Q: What does r²SCAN+rVV10 give for Rb2NpSnSe4 [P2/m]?
A: The me* is 6.40 m0.

Task: estimate the r²SCAN+rVV10 result for monoclinic Rb3Mg2NpSe6 [C2/m, No. 12].
Answer: me* 3.90 m0

Task: estimate the r2SCAN meta-GGA result for trigonal SrCrTeO6 [P312, No. 149].
Answer: me* 34.00 m0

Q: What does r²SCAN+rVV10 give for monoclinic Rb2Pm2PaS6 [C2/m, No. 12]?
A: The me* is 1.30 m0.

Q: What does r²SCAN+rVV10 give for monoclinic K2InP2S7 [C2/m, No. 12]?
A: The me* is 1.20 m0.

Task: estimate the r2SCAN meta-GGA result for triclinic Cs7Ca4(N3)15 [P-1, No. 2].
Answer: me* 5.20 m0

Task: estimate the r²SCAN+U result for monoclinic CrP3O9 [C2/c, No. 15].
Answer: me* 37.00 m0

Task: estimate the r²SCAN+rVV10 result for monoclinic C2H4N2O2 [P21/c, No. 14].
Answer: me* 2.30 m0